crystal; space group; case; theory; remark; result
tetragonal SnCl2F; I4/mmm; at 2 GPa; GLLB-SC; doubtful; hole effective mass mh* harmonically averaged over directions 0.525 m₀
tetragonal SrCuOF; P4/nmm; -; HSE06; doubtful; hole effective mass mh* harmonically averaged over directions 3.013 m₀
orthorhombic CS2; Cmce; at 1 GPa; MS1; -; hole effective mass mh* harmonically averaged over directions 1.232 m₀
urea phase I (CH4N2O); -; -; rMGGAC; -; hole effective mass mh* harmonically averaged over directions 5.045 m₀
rhombohedral Ca3SiN3; R-3; -; SCAN; -; hole effective mass mh* harmonically averaged over directions 0.993 m₀
Cd5BeS3Te3; Cm; -; PBEsol; -; hole effective mass mh* harmonically averaged over directions 0.253 m₀
hexagonal GaBr2I; P63/mmc; -; MVS; -; hole effective mass mh* harmonically averaged over directions 1.225 m₀
La2ScAlO6; I4/m; -; PBEsol; -; "hole effective mass mh* harmonically averaged over directions 1.019 m₀; median ħω of optical transitions 8.197 eV"
monoclinic C4H10N12O8; C2/c; at 1.5 GPa; rVV10; doubtful: the k-points may have missed a band edge, or a crossing of bands; hole effective mass mh* harmonically averaged over directions 2.132 m₀
SrCdW2O8; I-4; -; HSE06; doubtful; hole effective mass mh* harmonically averaged over directions 2.361 m₀
N; P42/mnm; -; rVV10; doubtful; hole effective mass mh* harmonically averaged over directions 4.823 m₀
orthorhombic MgHg2Zn3Te6; Pmm2; at 1 GPa; PBEsol+D3; -; hole effective mass mh* harmonically averaged over directions 0.176 m₀